{"compound": "MgCd3Te4", "space_group": "Amm2", "system": "(100) surface, ending in Cd2Te2 over MgCdTe2, from the bulk band edges", "method": "r²SCAN+rVV10", "E_vac − E_VBM [eV]": 5.70}
{"compound": "rhombohedral RuAgO3", "space_group": "No. 148", "system": "(10-14) face, Ag-terminated, with RuO beneath, from the bulk band edges", "method": "DFT-HSE06", "E_vac − E_VBM [eV]": 6.95}
{"compound": "orthorhombic InCa2LiGe2", "space_group": "No. 62", "system": "(100) face, terminated by Li (out of LiCa), with Ca (out of LiCa) and CaIn beneath, from the bulk band edges", "method": "DFT-HSE06", "E_vac − E_VBM [eV]": 2.41}
{"compound": "BaCaGeS4", "space_group": "P21/m", "system": "(001) surface, ending in Ba over S, from the bulk band edges", "method": "r²SCAN+rVV10", "E_vac − E_VBM [eV]": 3.58}
{"compound": "orthorhombic C8H6Br2CdN4", "space_group": "No. 63", "system": "(001) face, Br-terminated, with CdC8N4H6 beneath, from the bulk band edges", "method": "r²SCAN+rVV10", "E_vac − E_VBM [eV]": 7.16}
{"compound": "monoclinic ZrCu2Na2S4", "space_group": "No. 12", "system": "(001) face, Na-terminated, with S beneath, from the bulk band edges", "method": "DFT-HSE06", "E_vac − E_VBM [eV]": 3.13}
{"compound": "monoclinic GaNa3S3", "space_group": "No. 14", "system": "(10-2) face, Na-terminated, with Na beneath, from the bulk band edges", "method": "DFT-r2SCAN", "E_vac − E_VBM [eV]": 4.77}
{"compound": "ferroelectric orthorhombic ZrO2", "system": "(010) face, O-terminated, with Zr, O and O beneath, from the bulk band edges", "method": "DFT-HSE06", "E_vac − E_VBM [eV]": 8.41}
{"compound": "triclinic C26H36Cd2N2S6", "space_group": "No. 2", "system": "(010) face, H-terminated, with Cd beneath, from the bulk band edges", "method": "DFT-HSE06", "E_vac − E_VBM [eV]": 5.82}
{"compound": "monoclinic AuCsCl4", "space_group": "No. 15", "system": "(001) face, terminated by a half-occupied layer of Cs, with Cl beneath, from the bulk band edges", "method": "r²SCAN+rVV10", "E_vac − E_VBM [eV]": 6.49}
{"compound": "monoclinic Ti4Bi2O11", "space_group": "No. 15", "system": "(20-1) face, terminated by O (out of BiTiO2), with BiTiO (out of BiTiO2) and O beneath, from the bulk band edges", "method": "DFT-HSE06", "E_vac − E_VBM [eV]": 6.87}
{"compound": "orthorhombic ordered CdTe0.25Se0.75", "space_group": "No. 25", "system": "(010) face, CdSe-terminated, with CdTe beneath, from the bulk band edges", "method": "r²SCAN+rVV10", "E_vac − E_VBM [eV]": 5.61}